Calculated properties

Q: What does PBE+D3(BJ) give for a two-dimensional crystal of tantalum sulfide TaS<sub>2</sub> (bilayer, 180° twist, S on top of S)?
A: The electron work function is 5.9 eV.

Q: What does PBEsol+D3 give for a two-dimensional crystal of GeSSe (parallel bilayer, S-on-Se stacking) (remark: doubtful)?
A: The electron work function is 5.7 eV.

Q: What does r²SCAN+rVV10 give for a two-dimensional crystal of niobium sulfide NbS<sub>2</sub>?
A: The electron work function is 6.2 eV.